Calculations on the Zn-Mg pair (Zn_Ga–Mg_Zn) in InGaZnO4 (space group No. 10) (Ga and Zn ordered in rows, charge 0, spin 1/2, about C1 symmetry, nucleus: Zn with 4 O at 1.94 to 1.99 Å, part of the defect, 2.54 Å from the atom with the most spin) with PBEsol on HSE06 geometries (remark: the isotropic part lacks core polarization) yield an isotropic hyperfine coupling constant of ⁶⁷Zn of -11.5 MHz and an axial hyperfine parameter b(⁶⁷Zn) (where A∥ = a + 2b) of 3.92 MHz.
Calculations on the Zn-N pair (Zn_i–N_O) in B4 ZnO (charge +2, spin 1/2, about C1 symmetry, nucleus: Zn with 4 O at 1.92 to 2.26 Å, 1 N at 2.11 Å and 5 Zn at 2.48 to 2.65 Å, part of the defect, 2.11 Å from the atom with the most spin) with HSE06 (remark: the isotropic part lacks core polarization) yield an isotropic hyperfine coupling constant of ⁶⁷Zn of -20.4 MHz and an axial hyperfine parameter b(⁶⁷Zn) (where A∥ = a + 2b) of -0.92 MHz.
Calculations on Ge on Si's site next to Zn on Si's site in diamond cubic Si (space group Fd-3m) (charge 0, spin 1, about Cs symmetry, nucleus: Zn with 3 Si at 2.33 to 2.44 Å and 1 Ge at 2.50 Å, part of the defect, 2.5 Å from the atom with the most spin) with HSE06 (remark: the ground state is unsure; the isotropic part lacks core polarization) yield an isotropic hyperfine coupling constant of ⁶⁷Zn of -17.8 MHz and an axial hyperfine parameter b(⁶⁷Zn) (where A∥ = a + 2b) of -5.06 MHz.